First-principles data

Within CCSD(T)//ωB97X-D3(BJ), the gas-phase dissociation SeMe(NHtBu) → SeMe + NHtBu (remark: not checked against measurements) is found to have a bond strength (BDE, 0 K) of 2.33 eV. Within ωB97M-V//ωB97X-D3(BJ), the gas-phase dissociation LaEt2(OH) → LaEt2 + OH (remark: not checked against measurements) is found to have a bond strength (BDE, 0 K) of 5.47 eV.